DFT results

BaAl4O7 (barium aluminum oxide) (Pnma) / r²SCAN / elastic tensor component C44: 27.7 GPa / elastic tensor component C55: 45.7 GPa / elastic tensor component C66: 28.1 GPa
Ag3OsF8 (silver osmium fluoride) (P2) / r2SCAN+rVV10 / energy separation to the next valence band of the same spin: 0.70 eV